Calculated properties

DFT (LDA) gives GeSiO4 (space group Pc) (-1.5% biaxial strain in the (001) plane) a longest distance from Si to its first shell of neighbours of 1.627 Å and a strain normal to the (001) plane of 0.354 %.
DFT (PBEsol) predicts that TiNbSi4 (space group Amm2) (-3% uniaxial strain along [001]) has a density of states within about 0.2 eV of the Fermi level of 0.405 states/eV per atom, an energy relative to the unstrained cell of 7.729 meV/atom and a uniaxial stress, positive in tension of -5.648 GPa.
DFT (PBEsol) predicts that Al$_4$P$_3$As (space group Amm2, No. 38) (+2.4% uniaxial strain along [010], other dimensions held) (remark: without LO-TO splitting) has a highest zone-center phonon frequency of 416 cm-1.
rev-vdW-DF2 gives Co$_2$SSe (space group P4mm, No. 99) a density of 5.811 g/cm³, a mean distance to the nearest neighbour of 2.203 Å, a lattice constant a of 3.603 Å, a lattice constant c of 5.039 Å and a mean distance from the Co site to its 8 nearest neighbours of 2.394 Å.
DFT (PBE) gives Bi$_2$Te (space group P$\bar{3}$m1, No. 164) (+0.75% biaxial strain in the (0001) plane) (remark: doubtful) a density of states within about 0.4 eV of the Fermi level of 0.547 states/eV per atom.
r²SCAN+rVV10 predicts that Pb$_3$SSe$_2$ (space group C2/m, No. 12) (+2.4% biaxial strain in the (001) plane) has an energy relative to the unstrained cell of 7.519 meV/atom and a mean in-plane stress, positive in tension of 1.748 GPa.
DFT (r2SCAN) predicts that Al$_2$Cu (space group P$\bar{3}$m1, No. 164) (on the lattice of NiAl2) has a density of states within about 0.2 eV of the Fermi level of 0.225 states/eV per atom.
In the lab, SiC (phase not stated) shows a formation enthalpy of -65.3 kJ/mol, or -0.338 eV/atom (298 K, marked uncertain). LAK gives 19H-SiC (remark: doubtful: it includes the strain energy of another functional's geometry) a formation energy of -0.30 eV/atom.
PW91 gives InGa$_3$O$_6$ (space group R3, No. 146) a hole mass (harmonic mean over directions) of 1.549 m_e.
DFT (PBEsol) gives tetragonal rutile VO$_2$ a density of states within about 0.2 eV of the Fermi level of 0.502 states/eV per atom, a spin polarisation near the Fermi level of 82.85 % and a largest spin moment on one atom of 1.014 μB.
PBE+U predicts that CoOs$_3$La$_5$O$_{16}$ (space group P$\bar{1}$, No. 2) has a formation energy of -2.74 eV/atom.
r²SCAN+D3(BJ) predicts that InSc$_2$N$_3$ (space group P$\bar{3}$m1, No. 164) (+2% biaxial strain in the (0001) plane) (remark: without LO-TO splitting) has a highest zone-center phonon frequency of 617 cm-1.